First-principles data

At the r2SCAN+U level, Ge2MoO6 (space group C2/c) shows a mass density of 4.70 g/cm³ and a decomposition energy ΔEd (compound minus competing phases) of 109 meV atom⁻¹.
According to r2SCAN, WO3 (space group R3) has a mass density of 5.67 g/cm³ and a cohesive energy of 6.41 eV/atom. Measurements on WO3 (P21/c) find a cohesive energy of 2439.8 kJ/mol, or 6.3217 eV per atom (enthalpy of atomisation at 298.15 K). Measurements on WO3 (monoclinic, P21/c) find a density of 7.2 g/cm³.
At the r2SCAN level, Sn2(AsO4)(PO4)(OH)2·2H2O (space group P-1) shows a mass density of 3.62 g/cm³, a decomposition energy ΔEd (compound minus competing phases) of 23 meV atom⁻¹ and a cohesive energy of 4.29 eV/atom.
At the r2SCAN level, YScAl2O6 (space group Pmn21) shows a mass density of 4.83 g/cm³, a decomposition energy ΔEd (compound minus competing phases) of 37 meV atom⁻¹ and a cohesive energy of 6.82 eV/atom.
According to r2SCAN, LuNi4As2 (space group P42/mnm) has a mass density of 9.81 g/cm³, a decomposition energy ΔEd (compound minus competing phases) of -6 meV atom⁻¹, a cohesive energy of 4.72 eV/atom and a DOS(EF) of 0.64 per eV per atom.
According to r2SCAN+rVV10, LiGa2Al3Te2Se6 (space group C2) has a mass density of 4.41 g/cm³ and a cohesive energy of 3.71 eV/atom.
According to r2SCAN, Lu2IrO6 (space group P42/mnm) has a mass density of 9.16 g/cm³, a decomposition energy ΔEd (compound minus competing phases) of 60 meV atom⁻¹ and a cohesive energy of 6.07 eV/atom.
At the SCAN level, Ru2Nb3O10 (space group P42/mnm) shows a mass density of 6.31 g/cm³ and a DOS(EF) of 0.19 per eV per atom.
According to r2SCAN, X2-Lu2SiO5 (space group C2/c) has a mass density of 7.42 g/cm³, a decomposition energy ΔEd (compound minus competing phases) of -10 meV atom⁻¹ and a cohesive energy of 7.06 eV/atom. In experiments on it, the density is 7.4 g/cm³ (Ce-activated scintillator).
At the r2SCAN level, La2PdGe (space group P21/m) shows a mass density of 7.02 g/cm³, a decomposition energy ΔEd (compound minus competing phases) of 47 meV atom⁻¹, a cohesive energy of 4.85 eV/atom and a DOS(EF) of 0.37 per eV per atom.
At the r2SCAN+rVV10 level, Ba2NbSi2 (space group Ibam) shows a mass density of 4.39 g/cm³, a decomposition energy ΔEd (compound minus competing phases) of 238 meV atom⁻¹, a cohesive energy of 4.53 eV/atom and a DOS(EF) of 0.04 per eV per atom.
According to r2SCAN, Ti3Fe3Al2 (space group R-3m) has a mass density of 5.26 g/cm³, a decomposition energy ΔEd (compound minus competing phases) of 71 meV atom⁻¹, a cohesive energy of 4.68 eV/atom and a DOS(EF) of 0.66 per eV per atom.